crystal	case	method	remark	result
thermal NiAl ALD on the Al/Ni-terminated (110) face of NiAl with Ni(CH₂CHCH₂)₂ in the first half-cycle and Al(CH₃CH(CH₂)CH₃)3 in the second	doses: 10 Pa for 2 s then 100 Pa for 10 s, with 5 s purges	a mean-field microkinetic model on rev-vdW-DF2 (worse than guessing on published processes)	this model missed its lab check; growth from the precursor alone may be false; the model has no sink for the precursor's carbon, so any that stays limits growth; the cycles deposit an excess of the co-reactant's metal, with solid C favoured; the co-reactant alone keeps depositing its own metal	net Al growth per cycle at 400 °C 120 atoms/nm²; net Ni growth per cycle at 400 °C 0.00 atoms/nm²
rocksalt HfC	r2SCAN-optimized geometry	PBEsol	-	average Fermi velocity 6.98 ×10⁵ m/s
reactant complex of the gas-phase reaction HfCpCl3 + Si(NH2)(OSiH3)3 → Hf(NH2)CpCl2 + SiCl(OSiH3)3	singlet; second reactant: a molecular model of an amino group on oxide; surface modeled: silicon oxynitride	ωB97X-D3(BJ)	-	distance between the Si and Cl atoms that become bonded in the reaction 3.34 Å; Si–Cl Mayer BO (bond made in the reaction) 0.04
an isolated pair of neutral Sc and Cu atoms	lowest electronic state found, the interaction energy over the bare nuclei's repulsion	scalar-relativistic r2SCAN	not checked against measurements	screening function χ at an internuclear separation of 1.1 Å 0.00551; screening function χ at an internuclear separation of 1.2 Å 0.00367; screening function χ at an internuclear separation of 1.3 Å 0.00240; screening function χ at an internuclear separation of 1.4 Å 0.00154; screening function χ at an internuclear separation of 1.5 Å 0.000963; screening function χ at an internuclear separation of 1.6 Å 0.000567
GaN	Sc–vacancy defect pair (Sc_Ga–V_Ga), M_tot = 2 μ_B at q = -1, M_tot = 1 μ_B at q = -2	DD-r2SCAN	such values missed their lab check	free-to-bound emission linewidth at 0 K (electron capture in charge state -1) 0.41 eV; emission bandwidth at 0 K for hole capture by a center of charge -2 0.39 eV
vapor-phase conversion of TaCl₅ and Si₂H₆ into TaHCl₄ and SiH₃SiH₂Cl by exchange of ligands	-	CCSD(T)//ωB97X-D3(BJ)	not checked against measurements	heat of reaction ΔH at 298 K 36.7 kJ/mol
the reaction SiH3SiH2SiH2* → SiH2SiH2* + SiH3* on Si-terminated ZrSi2(021) (axes c < a < b)	-	r2SCAN+rVV10//rev-vdW-DF2	not checked against measurements	surface reaction energy ΔE, each adsorbate in its own cell -1.81 eV
the reaction CH3C(C)CH3* → CH3C(C)CH2* + H* on Rh(111)	-	optB88-vdW//rev-vdW-DF2	the same calculation in rev-vdW-DF2 missed its lab check	Ea from the adsorbed reactant 0.80 eV
amorphous SiO2 with 4.1 OH per nm²	reaction [C6H4N3]* + Mo(CO)6 → [C6H4N3]Mo(CO)5* + CO at a full inhibitor layer of benzotriazole (bound by benzotriazole + OH* → C6H4N3* + H2O; 2.1 per nm²), less one molecule per cell,, 1.45 nm² cell, gas at 10 Pa	transition-state theory on HSE06-D3(BJ)//r2SCAN+rVV10	not checked against measurements; from a constrained structure, not a true saddle; one patch of a glass that a learned potential made; the reference layer relaxed to a lower form; the slab has a lower form; with estimated vibrations	log10(k/s⁻¹) from the adsorbed state at 250 °C -1.6
ZnSe	Be dopant on a Zn site (Be_Zn), neutral defects at 1e20 cm⁻³	PBEsol (partly with r2SCAN force constants) + T-matrix and Boltzmann transport	the same calculation in r2SCAN missed its lab check; a lower structure may have been missed; this charge state may not be the stable one	relative reduction in κph (300 K) 13 %; extra thermal resistivity at T = 300 K 8.1 m K/kW
bare Cu(111) surface	ordered monolayer of the alcohol C4H10O (R-OH → RO* + ½ H2, R = butyl), Γ = 3.64 molecules nm⁻², 1/cell	rev-vdW-DF2	not checked against measurements	reaction energy per molecule relative to the uncoated surface and gas-phase molecules (negative = favorable) -0.52 eV; grafting energy per unit area from the vapour onto the ungrafted surface (negative = favourable) -1.9 eV/nm²; work function Φ of the uncoated substrate 5.07 eV
O3 adsorbed on bare Ru(0001)	coverage 0.99 per nm², reacted: split into 3 × O (on Ru), 2 O-O bonds opened	rev-vdW-DF2	the same calculation in r2SCAN+rVV10 missed its lab check	adsorption energy with surface reaction, referenced to the gas-phase molecule (exothermic negative) -9.99 eV